First-principles data

## Zr2Se3 [R-3c]
r2SCAN results
V/N: 24.3 Å³ per atom

## RePt$_2$ [P6$_3$/mmc]
r2SCAN results
V/N: 15.0 Å³ per atom